r2SCAN meta-GGA run on NiSi (nickel monosilicide) (Pnma, #62), MnP-type, b < a < c, uniaxial compression along [010], all other stress components relaxed finished: Ni–Ni distance for the most elongated neighbor pair under 5% compressive strain = 2.710 Å, Ni–Ni distance for the most elongated neighbor pair under 6% compressive strain = 2.726 Å
r2SCAN meta-GGA run on NiAl (nickel monoaluminide) (Pm-3m, #221), (100) equi-biaxial tensile straining with free Poisson relaxation perpendicular to the plane (remark: past the first instability in r2SCAN) finished: Ni–Ni bond length (most elongated bond, biaxial strain ε = 20%) = 3.433 Å, Ni–Ni bond length (most elongated bond, biaxial strain ε = 22%) = 3.490 Å, Ni–Ni bond length (most elongated bond, biaxial strain ε = 24%) = 3.547 Å, Ni–Ni bond length (most elongated bond, biaxial strain ε = 26%) = 3.604 Å, Ni–Ni bond length (most elongated bond, biaxial strain ε = 28%) = 3.661 Å